DFT results

Compound, Case, Method, Remark, Result
Ta on Hf's site near the interface of amorphous HfO2 on amorphous SiO2, "0.1 Å into the amorphous HfO2 from interface 2, at a site bonded to 7 O", hybrid DFT (HSE06), one site in one model; includes a wider rearrangement of the stack; this method missed its lab check, (+1/-1) charge transition level above the a-HfO₂ VBM 4.16 eV; (+1/-1) charge transition level below the CBM of amorphous HfO₂ 1.39 eV; (+1/-1) charge transition level above the a-SiO₂ VBM 4.63 eV; (+1/-1) charge transition level below the CBM of amorphous SiO₂ 2.85 eV
near-interfacial H_i defect in an a-HfO₂/a-Al₂O₃ stack, "1.1 Å into the amorphous Al2O3 from interface 1, bonded to 1 O at charge +1, bonded to 1 Al + 1 Hf at charge -1", hybrid DFT (HSE06), one site in one model; a metastable level; this method missed its lab check, (0/-1) charge transition level above the a-HfO₂ VBM 2.03 eV; (0/-1) charge transition level below the CBM of amorphous HfO₂ 3.53 eV; (0/-1) charge transition level above the a-Al₂O₃ VBM 2.14 eV; (0/-1) charge transition level below the CBM of amorphous Al₂O₃ 3.30 eV